HSE06 gives a Hf atom (bonded to 6 O at 2.03 to 2.27 Å; 2.2 Å from the defect's centre; 3.2 Å into the amorphous HfO2 from the SiO2/HfO2 interface nearest the channel's upper face) at an O vacancy (charge +2; 2.9 Å into the amorphous HfO2 from the SiO2/HfO2 interface nearest the channel's upper face) in a stack of HfO2/SiO2 gate stack on Si(110) (remark: one small model of the interface; atoms move off their sites; the defect has rebonded away from its first site) an intrinsic-atomic-orbital (IAO) charge of Hf (ground state) of 1.54 e.
HSE06 on HSE06+D3(BJ) geometries gives a Hf atom (bonded to 7 O at 2.02 to 2.29 Å; 2.1 Å from the defect's centre; 2.3 Å into the amorphous HfO2 from the interface) at an O dangling bond (backed by one Hf) (charge +1; 0.3 Å into the amorphous HfO2 from the interface) in a stack of amorphous HfO2 on monolayer WSe2 (remark: one small model of the interface; includes a wider rearrangement of the stack; atoms move off their sites) an intrinsic-atomic-orbital (IAO) charge of Hf (ground state) of 1.64 e.